Simulation summary

At the r²SCAN ΔSCF on r²SCAN+rVV10 geometries level, an F atom (in ClF; bonded to Cl; accepting an H bond from O) of reacted ClF3 (split into ClF2O (with O from the slab, on In) and F (on In)) on a-InGaZnO4 (6.9 OH/nm²) (at a coverage of 0.86/nm²) (remark: not checked against measurements; one small patch, and a learned potential made the glass; the surface is metastable, as it has a lower form; other products may be lower) shows an initial-state part of the F 1s shift (relative to F bonded to Cl in gaseous ClF3, a mean over 3 such atoms) of -1.83 eV.

At the r²SCAN ΔSCF on r²SCAN+rVV10 geometries level, an F atom (bonded to H, and to Si of the surface) of intact adsorbed HF on bare (10-10) β-Si3N4 (at a coverage of 0.76/nm²) (remark: not checked against measurements; at best metastable, as a reacted form is lower) shows an initial-state part of the F 1s shift (relative to F bonded to H in gaseous HF) of 4.22 eV.

According to r²SCAN ΔSCF, a F vacancy complexed with a F vacancy in cubic CaF2 in Fm-3m, no. 225 (charge 0, atom: F with 4 Ca at 2.33 to 2.41 Å, 2.6 Å from the defect) (remark: such values missed their lab check, which had only other elements) has an initial-state part of the F 1s shift (relative to the perfect crystal) of 0.11 eV.

At the r²SCAN ΔSCF on r²SCAN+rVV10 geometries level, an F atom (bonded to Xe, and to Ti of the surface) of intact adsorbed XeF2 on bare (101) surface of anatase TiO2 (at a coverage of 0.86/nm²) (remark: not checked against measurements; at best metastable, as a reacted form is lower) shows an initial-state part of the F 1s shift (relative to F bonded to Xe in gaseous XeF2) of 1.20 eV.

According to r²SCAN ΔSCF on r²SCAN+rVV10 geometries, an F atom (bonded to S; F-S 1.57 Å; one of 2 alike) of intact adsorbed SF4 on amorphous HfO2 with 6.7 OH per nm² (coverage 0.84 per nm²) (remark: not checked against measurements; one small patch, and a learned potential made the glass) has an initial-state part of the F 1s shift (relative to F bonded to S in gaseous SF4, F-S 1.56 Å) of -0.18 eV.